{"formula": "a-In-Zn-O (cation ratio In:Zn = 1:2)", "case": "O atom (neighbours Zn at 1.91 Å (which has 4 O), In at 2.09 Å (5 O), In at 2.21 Å (5 O), In at 2.46 Å (5 O); 2.91 Å from the defect) at an O vacancy holding one H (charge +1; as H on metal; the missing O was bonded to 3 In and 2 Zn; nearest metals Zn at 1.9 Å, In at 2.1 Å, In at 2.5 Å, In at 2.7 Å and Zn at 2.7 Å)", "xc": "LAK on r²SCAN geometries", "remark": "such values missed their lab check; a learned potential made the glass", "¹⁷O quadrupole coupling constant (C_Q) [MHz]": -3.63, "electric-field-gradient (EFG) asymmetry η": 0.84}
{"formula": "amorphous oxide with a metal composition of In:Ga:Zn = 2:1:3", "case": "O atom (bonded to 2 In and 1 Zn; 3.16 Å from the defect) at interstitial H (charge -1; as H on metal; nearest metals Ga at 1.6 Å, Zn at 1.9 Å, Zn at 3.1 Å, In at 3.2 Å and In at 3.3 Å)", "xc": "HSE06 on r²SCAN geometries", "remark": "such values missed their lab check; a learned potential made the glass; usually not the lowest form at this charge; includes a lasting rearrangement of the glass", "¹⁷O quadrupole coupling constant (C_Q) [MHz]": 5.32}
{"formula": "hexagonal La2O3", "sg": "P-3m1", "case": "Al on La's site next to Hf on La's site, charge +1, atom: Hf with 6 O at 2.10 to 2.19 Å, part of the defect", "xc": "PBEsol ΔSCF on r²SCAN geometries", "remark": "such values missed their lab check, which had only other elements; the frozen core may make Hf's shifts 10 to 20% too large", "ΔEB(Hf 4f) relative to Hf_La (q = +1) [eV]": 0.01}
{"formula": "a layer of atomic O on the Ru(0001) surface", "case": "15.7 O atoms/nm²", "xc": "BEEF-vdW on rescaled rev-vdW-DF2 geometries", "remark": "the same calculation in rev-vdW-DF2 missed its lab check on pure metals", "integral adsorption energy per O atom relative to gaseous H2O − H2, negative if exothermic [eV]": 0.26}
{"formula": "SiH2Cl2* → SiHCl2* + H* on I-precovered, Si-terminated TaSi2(10-12) (6.5 I/nm²)", "case": "1.53 nm² of surface per periodic cell", "xc": "rev-vdW-DF2", "remark": "this method missed its lab check on clean surfaces' barriers; the surface itself rearranges; the layer rearranges into a higher form than its reference, and a lower one may exist; an adsorbed state may be short-lived; the barrier may be too high, as the path starts above the reactants' lowest state; the search may have missed a lower arrangement of the layer", "activation barrier for the back reaction starting from separately adsorbed products [eV]": 1.93}
{"formula": "the reaction Rh(C2H4)(Cp)* → Rh(C2H4)* + (Cp)* on Rh(100)", "xc": "harmonic transition-state theory on optB88-vdW//rev-vdW-DF2", "remark": "the same calculation in rev-vdW-DF2 missed its lab check on barriers; a bond is so stretched that an adsorbate may be little more than its pieces; a pose with a barely broken bond is lower; the barrier may be far too high, as the path may not begin at the reactant's lowest pose", "log10 k_fwd (s⁻¹) at 200 °C": 5.7, "log10 k_fwd (s⁻¹) at 300 °C": 7.1, "log10 k_fwd (s⁻¹) at 400 °C": 8.1}
{"formula": "Pd at the coincidence-site interface formed by joining Cu(111) to Ti(0001)", "case": "one solute atom per 0.66 nm², with Ti strained -0.6% and -0.6% to fit a 4:3 surface-cell match at 30° rotation", "xc": "DFT-PBEsol", "remark": "not checked against measurements; an idealized interface, with no sites tried inside the Ti", "segregation energy at the most stable site, relative to a substitutional site in bulk Cu (negative = favorable segregation) [eV]": -0.39}
{"formula": "tetragonal W2N of β-Mo2N type, bare (001) surface", "case": "ordered monolayer of the amine C12H27N (R-NH2 → RNH2*, R = dodecyl)", "xc": "optB88-vdW on rev-vdW-DF2 geometries", "remark": "this kind of calculation missed its lab check", "molecular surface concentration (3.64 or 5.46, whichever has the lower energy per molecule) [molecules/nm²]": 3.64}
{"formula": "HfSiO4", "sg": "I41/amd, #141", "case": "vacancy-titanium pair (V_Hf–Ti_Hf), ground-state configuration in each charge state", "xc": "DFT-r2SCAN", "remark": "not checked against measurements", "minimum principal component of the elastic dipole tensor for q = 0 (positive = expansive) [eV]": -12.1, "second-largest principal component of the elastic dipole tensor for charge state 0 (positive if the defect expands the lattice) [eV]": -3.6, "P1 in the 0 charge state (elastic dipole principal values ordered P1 ≥ P2 ≥ P3, positive for dilatation of the crystal) [eV]": 0.1}
{"formula": "ZrSiO4 in non-crystalline form", "case": "one H2O molecule, at one cell's bottleneck, in a ring of 2 Zr, 4 Si and 6 O atoms, centred 2.05 Å from the nearest atom of the undisturbed glass, closest contact H to O 1.90 Å", "xc": "r²SCAN on r²SCAN+rVV10 geometries", "remark": "not checked against measurements; a learned potential made the glass; bonds of the glass change; for the intact gas, which may also react with the glass; one of the path's saddles is unconfirmed, so the barrier may be too low; a lower path may be missing", "gas permeation barrier, taken as the maximum insertion energy along the easiest path through the glass with respect to the free gas [eV]": 0.54, "energy barrier for diffusion along the easiest path through the glass (highest point minus lowest-energy site) [eV]": 1.45}
{"formula": "initially bare Si0.5Ge0.5(100)-p(2×2) with buckled dimers after adsorption of 9.8 O per nm²", "case": "simulation cell with a 1.23 nm² cross-section parallel to the surface", "xc": "HSE06//r²SCAN+rVV10", "remark": "a rebuilt layer, which a real surface needn't reach; one random arrangement of the alloy; r2SCAN+rVV10 missed its lab check on level shifts", "vacuum level offset between the modified and unmodified surfaces (modified minus unmodified), referenced to the bulk-like region of the slab [eV]": -0.60}
{"formula": "orthorhombic perovskite PbZrO3", "sg": "Pbam, #55", "case": "cobalt on the zirconium site (Co_Zr), atoms exchanged with reservoirs of the pure elements", "xc": "r²SCAN with HSE06 band edges", "remark": "not checked against measurements", "energy of defect formation with the Fermi level at the gap centre [eV]": 7.67, "most stable charge state with the Fermi level at midgap [e]": -2}
{"formula": "isolated neutral Os–Tl diatomic system", "case": "lowest-energy electronic solution found, head-on encounter, energy as ECM", "xc": "scalar-relativistic MP2", "remark": "not checked against measurements", "minimum interatomic separation R_min in a collision at 300 eV [Å]": 1.037}
{"formula": "low-cristobalite SiO2(101) (single-silanol coverage: 4.9 nm⁻²)", "case": "band of the antisymmetric C-H stretch of CH3 bonded to Si (6 modes per cell) at the reacting site before the step O-SiMe3* + AlMe2(OiPr) → O-AlMe(OiPr)* + SiMe4 (earlier: SiMe3(NMe2) binds at O-H and loses NMe2 as HNMe2), cell covering 1.6 square nanometres", "xc": "DFT-PBEsol", "remark": "not checked against measurements", "IR intensity per cell from the dynamic dipole normal to the surface [km/mol]": 7.8}
{"formula": "amorphous Ga-Zn oxide (Ga:Zn = 2:1)", "case": "Ga atom (bonded to 4 O; 3.74 Å from the defect) at an O vacancy with one H 2.3 Å away (charge -1; as H on metal; the missing O was bonded to 2 Ga and 1 Zn; the metals nearest to the vacant site are Zn at 1.2 Å, Ga at 1.7 Å, Ga at 2.5 Å, Ga at 3.0 Å and Ga at 3.1 Å)", "xc": "DFT-r2SCAN", "remark": "such values missed their lab check; a learned potential made the glass; metals trap two of the electrons", "C_Q(⁷¹Ga) [MHz]": -6.8, "electric-field-gradient (EFG) asymmetry η": 0.59}
{"formula": "regular Si atom (as a self-trapping site) near the interface of SiO2 on Si3N4", "case": "0.8 Å into the amorphous SiO2 from interface 2, at a site bonded to 1 N + 3 O, Fermi level at the VBM of amorphous Si3N4", "xc": "HISS", "remark": "one site in one model; not checked against measurements", "E_form in charge state q = 0, referenced to the as-built neutral configuration [eV]": 0.00, "E_form in charge state q = -1, referenced to the as-built neutral configuration [eV]": 5.31}
{"formula": "reactant complex (RC) for Ga(CH3)3 + (CH3)2NNH2 → Ga(CH3N(CH3)NH)(CH3)2 + CH4 (protolysis, gas phase)", "case": "singlet state", "xc": "ωB97M-V//ωB97X-D3(BJ)", "remark": "not checked against measurements", "enthalpy change from the free reactants at 298 K [kJ mol⁻¹]": -86.3}
{"formula": "Cl on O's site in amorphous In-Ga-Zn oxide (In:Ga:Zn = 1:3:6)", "case": "mean over sites", "xc": "HISS", "remark": "a learned potential made the glass; not checked against measurements; a lower hop is often missed; one hop doesn't show how mobile it is; the sites that gave a value needn't be typical", "lowest single-hop migration barrier of Cl, charge +1 [eV]": 1.28}
{"formula": "amorphous oxide with a metal composition of In:Ga:Zn = 4:2:3", "case": "Zn atom (bonded to 4 O; 3.62 Å from the defect) at an O vacancy holding one H (charge -1; as H on metal; the missing O was bonded to 2 In and 1 Ga; nearest metals In at 1.8 Å, In at 1.8 Å, Ga at 2.1 Å, In at 3.1 Å and Ga at 3.2 Å)", "xc": "LAK on r²SCAN geometries", "remark": "such values missed their lab check; a learned potential made the glass; it may ionize in a larger cell; metals trap two of the electrons, and in HSE06 such forms are almost never as stable as charge +1", "⁶⁷Zn quadrupolar coupling constant C_Q [MHz]": -18.2}
{"formula": "the reaction SiFI2* → SiI2* + F* on Si-terminated Mo5Si3(110)", "xc": "r²SCAN+rVV10//rev-vdW-DF2", "remark": "not checked against measurements", "ΔE of reaction with adsorbates at infinite separation [eV]": -0.14}
{"formula": "Hf0.5Zr0.5O2 with the monoclinic P21/c structure, Pr acceptors on 18.8% of the cation sublattice, O-site vacancies (4.69%) providing charge compensation", "case": "σ = 0, single SQS configuration, Hf13Zr13Pr6O61", "xc": "r²SCAN+rVV10", "remark": "the monoclinic phase is strongly distorted", "monoclinic β angle [°]": 97.9, "unit-cell volume per cation site [Å³]": 36.49}
{"formula": "pristine Co(0001)", "case": "reacted SF4 (split into F2S (on Co) and 2 × F (on Co)), surface coverage 1.19 nm⁻²", "xc": "r²SCAN on r²SCAN+rVV10 geometries", "remark": "other products may be lower", "work function (WF) of the surface with the adsorbed species [eV]": 5.60}
{"formula": "4H-SiC", "case": "hydrogen-germanium pair (H_i–Ge_Si), Si_k site, net magnetic moment 1 μB when the charge is 0 and 0 μB when it is -1", "xc": "HISS", "remark": "one charge is never the lowest (negative U); the pair isn't bound at some charges; this method missed its lab check", "charge-state transition level (1-/0) referenced to the VBM [eV]": 1.49, "charge-state transition level (1-/0) under the CBM [eV]": 2.19}
{"formula": "Hf2Si2O5N2 in non-crystalline form", "case": "reaction Hf-O + NH3 → Hf-NH2 + H-O of one molecule with one Hf-O bond, TS for attack on Hf with 6 O ligands, at one bond of length 2.02 Å selected for a low transition state, leaving O attached to 2 Hf at 104° relative to the bond", "xc": "r²SCAN+rVV10", "remark": "a learned potential made the glass; other bonds change too", "internuclear distance r between the attacked hafnium and the leaving oxygen [Å]": 2.29, "distance of the molecule's nitrogen atom from the attacked hafnium atom [Å]": 2.84, "distance between the N of the molecule and the transferred H [Å]": 1.51, "leaving O–transferred H separation [Å]": 1.03}
{"formula": "ordered Mg0.25Zn0.75Se", "sg": "P-43m, #215", "case": "rhenium on the zinc site (Re_Zn), alloy with ordered site occupancies", "xc": "DD-RSH-CAM", "r_min(Re–Se), charge state q = 0 [Å]": 2.56, "Re off-site displacement, q = 0 [Å]": 0.07}
{"formula": "ZrO2:Al (Pca2₁, Al on 6.25% of cation sites, 1.56% of O sites vacant for charge balance), dopants filling adjacent (010) cation planes in turn", "case": "σ = 0, Zr30Al2O63 cell, uniform +P → tetragonal → −P switching", "xc": "DFT-r2SCAN", "remark": "not checked against measurements", "ferroelectric switching energy barrier [meV per formula unit]": 9.2, "reaction energy of polarization switching, E_final − E_initial, without dopant rearrangement [meV per formula unit]": -3.0, "ferroelectric polarization Ps along c, half of the total reversal 2P_s [μC cm⁻²]": 35.3}
{"formula": "the transition state for diffusion of N into the Ti(0001) surface", "case": "1.9 N atoms/nm², between its most stable site up to 2.15 Å deep and that 2.15 to 4.3 Å deep", "xc": "rev-vdW-DF2", "remark": "magnetic, but relaxed without spin", "maximum host-atom displacement Δr_max [Å]": 0.55, "host-lattice strain energy [eV]": 1.24}
{"formula": "layered hexagonal (held flat) AlN with Ca on 8.33% of the cation sites and Zr on 8.33% of the cation sites", "case": "clamped to the wurtzite phase's (0001) plane at -2% biaxial strain, one quasi-random Al40Ca4Zr4N48 cell", "xc": "DFT (LDA)", "remark": "not checked against measurements", "energy relative to the wz film [meV per formula unit]": 474.8}
{"formula": "pristine β-Si3N4(0001)", "case": "C atom (bonded to 3 H and N; C-N 1.50 Å; one of 3 alike) of intact adsorbed Hf(NEtMe)4, surface coverage 0.67 nm⁻²", "xc": "r²SCAN+rVV10", "remark": "the surface is metastable, as it has a lower form; partly dissociated, with a bond stretched by over 18%", "minimum C–H bond length [Å]": 1.08, "longest C–H bond [Å]": 1.09, "vertical offset Δz from the highest non-H atom of the pre-adsorption surface [Å]": 2.3}
{"formula": "initially bare Si(100), with buckled dimers (p(2×2)), then modified (added HF: 6.8 per nm²)", "case": "recoil ejection of H from the surface, kick along the outward normal to the H atom, which has 1 H-Si bond to the surface and lies 1.88 Å below the highest atom, 1.18 nm² cell at 0 K, one trajectory after a recoil of 3.729 eV", "xc": "r²SCAN molecular dynamics", "potential energy gained by the system at time 2.13 fs [eV]": 1.15, "potential energy gained by the system at time 4.97 fs [eV]": 2.58, "potential energy gained by the system at time 9.29 fs [eV]": 3.16, "potential energy gained by the system at time 15.43 fs [eV]": 3.40, "potential energy gained by the system at time 23.41 fs [eV]": 3.51, "potential energy gained by the system at time 33.91 fs [eV]": 3.55}
{"formula": "rutile GeO2", "case": "copper on the germanium site (Cu_Ge), charge -2, spin 1/2, about C2h symmetry, nucleus: Cu with 6 O at 1.95 to 2.05 Å, part of the defect and with the most spin", "xc": "DD-PBE0 on HSE06 geometries", "remark": "transition-metal guests' couplings missed their lab check; the orbital term is left out, and may be large", "anisotropic part (A∥ − A_iso)/2 of the ⁶³Cu hyperfine interaction [MHz]": 277}
{"formula": "monoclinic Ga2O3", "case": "manganese on the gallium site (Mn_Ga), octahedral Ga position, charge q = 0, spin moment 4 μB, defect density 1e20 cm⁻³, isotropic average", "xc": "PBEsol (partly with r²SCAN force constants) + T-matrix and Boltzmann transport", "remark": "the same calculation in r2SCAN missed its lab check; leaves out scattering by the defect's spin or reorientation", "LTC at 300 K with the defect modelled solely by its mass difference ΔM [W/mK]": 16.9, "lattice thermal conductivity at 300 K with defect scattering from force-constant changes only [W/mK]": 16.2}